With HSE, we obtain for LiNbO$_{2}$ (lithium niobite) [P6$_{3}$/mmc, #194] (ε_[1$\bar{1}$00] = -3%, uniaxial) a calculated band gap of 2.24 eV.

Calculations on Ni$_{5}$Pt$_{3}$ [R3m, #160] (NM calculation) with DFT-LDA yield a density of states within about 0.4 eV of the Fermi level of 2.149 states/eV per atom.

With GGA-PBEsol, we obtain for MoTa$_{3}$N$_{2}$ [P3m1, #156] (-1.5% equibiaxial strain in (0001)) a volume of 12.8 Å³/atom.

With PET-MAD-S 1.6+D3(BJ) (machine-learned potential), we obtain for HgCu$_{2}$SiS$_{4}$ [I$\bar{4}$2m, #121] a volume of 18.9 Å³/atom.

Calculations on HfTe₈Ti₂Zr [P2/m] (-1.5% [100] uniaxial strain) with r2SCAN+D3(BJ) yield a volume of 28.5 Å³/atom.

Calculations on Ni$_{3}$RuY$_{4}$ [I4/mmm, #139] (-1.5% equibiaxial strain in (001)) with r²SCAN yield a volume of 18.9 Å³/atom.

Calculations on CoRh$_{2}$As [I4/mmm, #139] with SevenNet-l3i5 (machine-learned potential) yield a volume of 13.6 Å³/atom.

Calculations on Sn$_{3}$Cd$_{2}$O$_{8}$ [C2/m, #12] with r²SCAN yield an electron effective mass of 0.24 m_e.